Simulation summary

Cd4S3Se [P3m1] by Stillinger-Weber (force field) → volume 25.5 Å³ per atom
B4N3P [P-43m] by PET-OMAD-S (machine-learned potential) → Vickers hardness (empirical estimate) 36.01 GPa, longitudinal speed of sound in a polycrystal 13.46 km/s, transverse speed of sound in a polycrystal 8.502 km/s, elastic Debye temperature 1435 K
Ga5AlP6 [P3m1] by HSE06@PBE → calculated smallest direct gap 2.261 eV
Ba2SnS4 [Ama2] by DFT-PBE → calculated smallest direct gap 2.429 eV